According to LAK on r²SCAN geometries, the 36 Ga atoms in non-crystalline In–Ga–Zn oxide with [In]:[Ga]:[Zn] = 2:3:1 (defect-free, quenched sample 4) (remark: such values missed their lab check; a learned potential made the glass) has a mean size of the quadrupole coupling C_Q of ⁷¹Ga (over all) of 13.6 MHz, a mean size of the quadrupole coupling C_Q of ⁷¹Ga (over the 24 bonded to 4 O) of 13.8 MHz and a mean size of the quadrupole coupling C_Q of ⁷¹Ga (over the 10 bonded to 5 O) of 13.7 MHz.

At the rev-vdW-DF2//r²SCAN+rVV10 level, the reaction CH4(g) → CH3* + H* (dissociative adsorption; CH3 goes to the In adatom and H to the N rest atom) at an adatom and the nearest rest atom (bare In and bare N) on clean InN(000-1)-2×2 with In adatoms (1.30 nm² cell) (remark: not checked against measurements) shows an adsorption energy before reaction (negative if bound) of -0.16 eV and a reaction energy (from the separated reactants to the product) of -2.02 eV.

According to r²SCAN ΔSCF on r²SCAN+rVV10 geometries, a surface Si atom (bonded to H and 2 Si, and to F of the adsorbate; 0.1 Å above the adsorbate-free surface's top heavy atom) beside adsorbed atomic F on Si(100)-(2×1), with one H on each dimer atom (coverage 0.85 per nm²) (remark: its lab check passed, but had no case like this; a bond of the surface opens) has a core-level Si 2p3/2 binding energy (from the vacuum level of the adsorbate-free surface, calibrated to one measured line) of 105.24 eV, a core-level Si 2p3/2 binding-energy shift (relative to the substrate's own line) of 1.39 eV, an initial-state part of the Si 2p3/2 shift (relative to the substrate's own line) of 0.73 eV and a final-state (screening) part of the Si 2p3/2 shift (relative to the substrate's own line) of 0.66 eV.

According to r²SCAN, an O atom (bonded to 2 Ga and 1 Zn; 2.94 Å from the defect) at an O vacancy (charge +2; the missing O was bonded to 2 Ga and 2 Zn; nearest metals Ga at 2.2 Å, Zn at 2.4 Å, Ga at 2.4 Å, Zn at 2.7 Å and Zn at 2.8 Å) in amorphous gallium-zinc oxide (2:1 Ga:Zn) (remark: such values missed their lab check; a learned potential made the glass) has a quadrupole coupling C_Q of ¹⁷O of -5.59 MHz and a field-gradient asymmetry η of 0.72.

At the GGA-PBEsol level, monoclinic (P21/c) ZrO$_{2}$ where Sc occupies 6.25% of the cation sites and Cl occupies 3.12% of the anion sites (stress-free, one quasi-random Zr30Sc2O62Cl2 cell) (remark: not checked against measurements) shows a mean optical permittivity of 5.38.

At the r²SCAN+rVV10 level, h-BN-like Al$_{0.75}$Sc$_{0.25}$N with 6.25% Si and 2.08% compensating vacancies on the cation sublattice, constrained to be planar (clamped to the wurtzite phase's (0001) plane at -2% biaxial strain, one quasi-random Al32Sc12Si3N48 cell) shows a mean Bader charge of Al of 2.52 e, a mean Bader charge of Sc of 1.85 e, a mean Bader charge of Si of 3.16 e and a mean Bader charge of N of -2.34 e.

According to r²SCAN (VASP), Zr on C's site at the intrinsic stacking fault on (111) in C (Fd-3m) (charge 0, relative to its site in the bulk) (remark: not checked against measurements; a lower structure may be missing) has a site energy (0.3 Å from the fault's middle, in hexagonal stacking) of -0.953 eV, a site energy (1.8 Å from the fault's middle, in hexagonal stacking) of -0.007 eV, a site energy (2.3 Å from the fault's middle, in cubic stacking) of -0.655 eV, a site energy (3.9 Å from the fault's middle, in cubic stacking) of 0.273 eV and a site energy (10.1 Å from the fault's middle, in cubic stacking) of 0.001 eV.

At the r²SCAN+rVV10 level, a Si atom (bonded to 3 C and Cl) of intact adsorbed SiMe3Cl on p(2×2) asymmetric-dimer phase of clean Si$_{0.5}$Ge$_{0.5}$(100) (coverage 0.82 per nm²) (remark: one random arrangement of the alloy; at best metastable, as a reacted form is lower) shows a bond length Si-C of 1.85 Å, a bond length Si-Cl of 2.16 Å and a height above the adsorbate-free surface's top heavy atom of 2.8 Å.

At the r²SCAN+rVV10//rev-vdW-DF2 level, the reaction SiH3Cl* → SiH3* + Cl* on Ni-terminated δ-Ni2Si(100) (axes b < a < c) precovered with 2.9 CH2CHCH2 per nm² (1.05 nm² cell) (remark: the same calculation in rev-vdW-DF2 missed its lab check on clean surfaces' barriers; the barrier may be too high, as the path starts above the reactants' lowest state; the layer rearranges into a higher form than its reference, and a lower one may exist; the barrier may be too low, as DFT didn't follow the whole path) shows an energy of the transition state relative to the gas-phase reactant of -0.36 eV and an energy of the transition state less that on the clean surface, both relative to the gas of 1.15 eV.

At the r²SCAN level, a complex of a magnesium atom occupying a silicon lattice site and a vanadium atom occupying a silicon lattice site in 4H-silicon carbide (P6$_{3}$mc) (4H polytype, charge +1, Cs symmetry, atom: the defect's Mg, with 4 C as neighbours) shows a single-atom (Einstein) wavenumber (stiffest axis, with all other atoms held) of 377 cm-1, a single-atom (Einstein) wavenumber (middle axis, with all other atoms held) of 349 cm-1 and a single-atom (Einstein) wavenumber (softest axis, with all other atoms held) of 304 cm-1.

At the r²SCAN+rVV10 level, a free-standing (101) film of 8 cation layers cut from polar orthorhombic (Pca21) Hf0.5Zr0.5O2 (polar axis c, Hf and Zr in alternate planes, with 2 H2O taken up on each face per 37 Å² cell) (remark: not checked against measurements; includes the effect of the field from its faces' net charge; it may have no barrier to the lower form; only metastable) shows an energy above the lowest structure found for this film of 110 meV per cation.

According to RPBE on rescaled r²SCAN geometries, the Cu-F pair (Cu on Mo's site and F off-centre on a vacant Mo site) in Mo (Im-3m) (108-site supercell, 2.38 Å apart, on lattice sites 3.15 Å apart, sharing no host neighbours, F beside 4 Mo) (remark: the same calculation in r2SCAN missed its lab check on indium's pairs in Cu and Ag; may include binding to the vacancy beside F; the interaction reaches far, so further shells and periodic images may matter) has a binding energy (positive if they attract) of 0.359 eV.

At the HSE06 at r²SCAN's lattice level, a silicon–hydrogen defect pair (Si$_\text{Ge}$–H$_\text{i}$) in tetragonal germanium oxide (charge +1, Cs symmetry, local vibrational mode: the 3rd highest of 4, a bend or wag of H across its bond to O) shows a harmonic wavenumber of 960 cm-1.

According to r²SCAN, V_Si near the interface of HfO$_{2}$ over SiO$_{2}$ on Si(110) (2.8 Å into the Si from interface 1, the upper (110) face of Si against SiO2, at a site bonded to 4 Si, Fermi level at the VBM of Si, against Si) (remark: one site in one model; includes a wider rearrangement of the stack; not checked against measurements) has a formation energy (charge +1) of 2.81 eV.

According to r²SCAN+rVV10, a surface Hf atom (bonded to 5 O and N, and to O of the adsorbate; 1.2 Å below the adsorbate-free surface's top heavy atom) beside reacted H2O (split into OH (on Hf) and H (on N)) on amino-functionalized (001) facet of monoclinic-phase HfO$_{2}$, carrying 3.8 NH$_{2}$ bridges and 3.8 OH bridges per nm² (coverage 0.95 per nm²) (remark: the surface is metastable, as it has a lower form; other products may be lower) has a shortest bond length Hf-O of 1.99 Å, a longest bond length Hf-O of 2.24 Å, a bond length Hf-N of 2.40 Å and a bond length Hf-O (to the adsorbate) of 2.15 Å.

At the rev-vdW-DF2 level, the reaction AlHCl2* → AlHCl* + Cl* on Co(0001) (remark: this method missed its lab check; a bond is so stretched that an adsorbate may be little more than its pieces; the saddle has no imaginary mode on a rigid slab) shows an activation barrier from the adsorbed reactant of 0.01 eV.

According to r²SCAN, an O atom (bonded to 3 Ga; 2.09 Å from the defect) at an O vacancy holding two H (charge 0; as two H on metals; the missing O was bonded to 3 Ga; nearest metals Ga at 1.7 Å, Ga at 1.9 Å, Ga at 2.0 Å, Ga at 3.2 Å and Zn at 3.2 Å) in amorphous Ga-Zn oxide (Ga:Zn = 5:1) (remark: not checked against measurements; a learned potential made the glass; includes a lasting rearrangement of the glass; with the core hole its sign may differ) has an initial-state O 1s binding-energy shift (relative to its element's mean in the defect-free film) of 0.01 eV and an initial-state O 1s binding-energy shift (relative to the same atom without the defect) of 0.53 eV.

According to TASK on r²SCAN geometries, Zn-site-doped ZnO (P63mc, [Ce]/([Ce]+[Zn]) = 2.78%, N_Ce = 1.2×10²¹ cm⁻³) (periodic array of neutral dopants, at the undoped r2SCAN lattice, site symmetry m, no spin-orbit coupling) (remark: not checked against measurements; another form is close in energy, and other methods may prefer it) has a share of the conduction band edge on Ce of 1.9 % and a spin splitting of the conduction band edge (minority minus majority) of 0.022 eV.

At the r²SCAN+rVV10 level, the band of the Si-N stretch of NH2 bonded to Si (2 modes per cell) at the reacting site before the step N-H* + SiMe3Cl → N-SiMe3* + HCl on (0001)-oriented β-Si$_{3}$N$_{4}$ with 6.0 NH$_{2}$ and 6.0 NH surface species per nm² (1.5 nm² cell) (remark: not checked against measurements) shows an infrared intensity (per cell, field normal to the surface) of 45 km/mol.

According to rev-vdW-DF2, the band of the C-C stretch of CH3 bonded to C (the lower in wavenumber of 2 such; 2 modes per cell) at the reacting site after the step O-H* + SiMe3(NEt2) → O-SiMe2(NEt2)* + CH4 on amorphous SiO$_{2}$ with a surface OH density of 4.1 nm⁻² (1.5 nm² cell) (remark: such values missed their lab check in r2SCAN+rVV10; one small patch, and a learned potential made the glass; the product may have lower forms) has a harmonic wavenumber (intensity-weighted mean) of 872 cm-1.

At the LDA level, perovskite SrZrO$_{3}$ with 1 Bi_Sr and 1 Na_Sr substitutions in 8 formula units (lowest arrangement found, stress-free, space group Pm, pseudocubic axes a ≤ b ≤ c) (remark: not checked against measurements; functionals give different space groups) shows a lattice constant a of 4.038 Å, a lattice constant b of 4.044 Å, a lattice constant c of 4.046 Å, a volume per formula unit of 66.05 Å³, a mean bond angle at the anions that join octahedra of 152.2 degrees and a largest deviation of a cell angle from 90° of 0.9 degrees.

According to binary-encounter-Bethe (BEB) theory on G0W0 levels//ωB97X-D3(BJ), gaseous SeO(OH)2 (name: dihydroxooxoselenium) (remark: not checked against measurements) has an electron energy at the peak of the ionization cross section of 89 eV.

At the r²SCAN + T-matrix and Boltzmann transport level, a selenium atom occupying an oxygen lattice site in alpha-aluminium oxide (charge +4, Se relaxed off the site, like an interstitial beside a vacancy, no free-carrier scattering, averaged over directions) (remark: this method missed its lab check on dopants that give free carriers; the defect's scattering is probably a little low) shows a lattice thermal conductivity at 300 K (1e17 defects/cm³) of 39.5 W/(m K), a lattice thermal conductivity at 300 K (1e18 defects/cm³) of 39.1 W/(m K), a lattice thermal conductivity at 300 K (1e19 defects/cm³) of 35.7 W/(m K), a lattice thermal conductivity at 300 K (1e20 defects/cm³) of 22.8 W/(m K) and a lattice thermal conductivity at 300 K (1e21 defects/cm³) of 10.1 W/(m K).

According to DD-PBE0 on HSE06 geometries, La on Zr's site next to a vacancy of O in ZrSiO4 (I41/amd) (charge 0, spin 1/2, about Cs symmetry, nucleus: Zr with 8 O at 2.10 to 2.28 Å, 3.64 Å from the atom with the most spin) (remark: this charge is never the stable one; the isotropic part is numerically unsure by about 3 MHz; the isotropic part lacks core polarization) has an isotropic ⁹¹Zr hyperfine coupling a of -15.8 MHz.